Calculations on a two-dimensional (2D) nanosheet of rhombohedral NbS2 (R-3m, No. 166) (3L) with PBE+D3(BJ) yield a work function φ of 5.33 eV.
With HSE06, we obtain for the (100) face of tetragonal ZrSiS (P4/nmm, No. 129) (8.8 Å thick) a work function φ of 4.30 eV.
With r2SCAN, we obtain for the (010) face of monoclinic CuAl3 (C2/m, No. 12) (5.6 Å thick) a work function φ of 4.47 eV.
Calculations on the (110) surface of NiAg2Al3 (P4/mmm) (4.2 Å film) with PBE yield a work function φ of 4.34 eV.